Calculated properties

Crystal & Space group & Case & Method & Result \\
\hline
NiRu & P4/mmm & - & DFT (PBEsol) & cell volume per atom 12 Å3/atom \\
Ni8Ge3Si & Pmm2 & +1.5% uniaxial strain along [010] & DFT (PBEsol) & cell volume per atom 11 Å3/atom \\
Pt$_{3}$Zn$_{3}$Sn$_{2}$ & R3m & - & PET-OMAD-S (machine-learned potential) & cell volume per atom 19 Å3/atom \\
CoZnTe$_{2}$ & P-4m2 & -1.5% biaxial strain in the (001) plane & DFT (PBEsol) & cell volume per atom 25 Å3/atom \\
Al$_{2}$Ge$_{4}$O$_{11}$ & P-1 & -0.5% uniaxial strain along [010] & HSE06@PBE & calculated E$_{gap}$ 4.2 eV \\
PbSi5N8 & R-3m & +1.5% biaxial strain in the (0001) plane & SevenNet-l3i5 (machine-learned potential) & elastic strain energy 7.288 meV atom⁻¹; mean in-plane stress σ$_{∥}$ (positive = tensile) 7.817 GPa \\
Au3CdPb & P3m1 & -1.5% uniaxial strain along [11-20] & PET-OMAD-S (machine-learned potential) & cell volume per atom 21 Å3/atom \\
Sb$_{6}$STe$_{8}$ & - & isolated sheet & HSE03 & calculated direct band gap 1.085 eV \\
Se & P3$_{1}$21 & -0.75% biaxial strain in the (0001) plane & SCAN & CBM effective mass 0.11 m₀ \\
MgZnW$_{2}$O$_{8}$ & P2 & -0.5% uniaxial strain along [001] & DFT (PBEsol) & hole effective mass (harmonic mean over directions) 2.314 m₀; elastic strain energy 0.211 meV atom⁻¹; uniaxial stress (+ tensile, − compressive) -1.057 GPa \\
Mg$_{4}$Zn$_{3}$O$_{7}$ & R-3m & - & SevenNet-0 (machine-learned potential) & elastic constant C$_{44}$ 58.01 GPa; Voigt-Reuss-Hill Poisson ratio ν$_{VRH}$ 0.302; polycrystalline longitudinal sound velocity 7.095 km s⁻¹; polycrystalline transverse sound velocity 3.780 km s⁻¹; Debye temperature from elastic wave velocities 586.0 K \\
ZrSi5C6 & P3m1 & - & PET-OMAD-S (machine-learned potential) & ΔE$_{f}$ -0.1 eV atom⁻¹ \\